[RPBE//r2SCAN+rVV10] Si(111), with one H on each top Si atom, after replacing 2.6 H per nm² by I, removal of one surface atom as SiI2(g), 1.15 nm² cell (remark: not checked against measurements; an upper bound): E_rem, lowest value among the sites found, any ligands sourced from the surface = 5.50 eV